ZrSiO4 in I41/amd, La on Zr's site next to P on Si's site, charge 0, C2v symmetry by RPBE at r²SCAN's lattice -> average distance between the defect P atom and 4 neighboring O atoms 1.545 Å